We ran DFT (PBEsol) on CdCoSnSe4 (I-4) (remark: not the ground state) and found that its frequency of the lowest Γ-point optical mode (negative values denote imaginary frequencies) is 54.25 cm^-1.

When MgTiN2 (R-3m) is calculated with DFT-LDA, the theoretical Eg^dir is 1.378 eV.